Calculated properties

Q: What does r2SCAN+D3(BJ) give for Ga7InSe8 (P3m1) (+3.6% shear strain between [1-100] and [0001])?
A: The calculated minimum direct band gap is 1.246 eV.

Q: What does HSE06 give for SnSSe (Cc)?
A: The calculated minimum direct band gap is 2.004 eV.

Q: What does PBE0@PBE give for GeHfSiO6 (P1)?
A: The calculated minimum direct band gap is 7.193 eV.

Q: What does PBEsol+D3 give for Ca2ZnO2Cl2 (I4/mmm) (at 15 GPa)?
A: The calculated minimum direct band gap is 3.267 eV.

Q: What does HSE06 give for TiHf2GeO8 (P2/m) (on the lattice of Hf2SnGeO8)?
A: The calculated minimum direct band gap is 3.659 eV.

Q: What does HSEsol give for HgSrPCl (Pmm2)?
A: The calculated minimum direct band gap is 1.409 eV.

Q: What does rev-vdW-DF2 give for tin monoxide (SnO) (Pmn21) (+3.6% shear strain between [001] and [100])?
A: The calculated minimum direct band gap is 2.190 eV.
Experiment gives unstrained SnO (P4/nmm) a smallest direct gap of 2.5 eV.

Task: estimate the LDA result for MoSTe (P63mc).
Answer: calculated minimum direct band gap 1.314 eV

Q: What does LDA give for SnSi3Ge4 (Pmm2) (+2% biaxial strain in the (001) plane) (remark: doubtful: the gap is so narrow that the bands may be crossed or inverted)?
A: The calculated minimum direct band gap is 0.255 eV.

Q: What does HSE06 give for cadmoselite (cadmium selenide)?
A: The calculated minimum direct band gap is 1.657 eV.
In the lab, it shows a band gap of 1.7 eV (bulk).

Q: What does GGA-PBE give for TiZr3O8 (I-42m)?
A: The calculated minimum direct band gap is 3.446 eV.

Task: estimate the WC result for 2H-SiC (P63mc) (started as wurtzite).
Answer: calculated minimum direct band gap 3.841 eV
Measurements on SiC (cubic, F-43m) find a smallest direct gap of 6.0 eV (300 K).

Q: What does GGA-PBEsol give for SnSi4Ge5 (Cm) (remark: doubtful: the gap is so narrow that the bands may be crossed or inverted)?
A: The calculated minimum direct band gap is 0.141 eV.

Task: estimate the HSE06@PBE result for SnGeO2 (Pnma).
Answer: calculated minimum direct band gap 3.274 eV

Q: What does GGA-PBEsol give for TiZrSr2O6 (P4/mmm) (at 2 GPa)?
A: The calculated minimum direct band gap is 2.076 eV.

Task: estimate the PBE+D3 result for Zn2Ge2AsP3 (C2) (at 1.5 GPa).
Answer: calculated minimum direct band gap 1.198 eV